Computed values

formula	symmetry	method	result
hexagonal ZrAgCu	#187	r2SCAN+rVV10	volume 17 Å³ per atom
tetragonal Ga₃BP₄	#115	PET-OMAD-S (machine-learned potential)	bulk modulus 97 GPa
cubic Fr₂KLaI₆	#225	PBEsol	volume 52 Å³ per atom
Li4BaAs2	R-3m	evGW@r2SCAN	calculated smallest direct gap 2.078 eV